DFT results

compound; symmetry; case; functional; volumetric change [%]
tetragonal Li3SeS2; P4/mmm; external pressure of 10 GPa; GGA-PBE; -14.32
hexagonal Au3Sn; P-6m2; external pressure of 7.5 GPa; LDA; -4.835
hexagonal Cu5Co3; P-6m2; external pressure of 12 GPa; GGA-PBE; -7.231
tetragonal VMoN2; P4/mmm; external pressure of 9 GPa; GGA-PBEsol; -2.512
trigonal SnSi5C6; P3m1; external pressure of 1.5 GPa; GGA-PBEsol; -0.729
NaPSeTe; P3m1; at 1.5 GPa; GGA-PBEsol; -4.644
trigonal Si2CGe; P3m1; external pressure of 6 GPa; GGA-PBEsol; -5.325
hexagonal CdIn2GeO6; P-6m2; external pressure of 2.5 GPa; r²SCAN; -1.920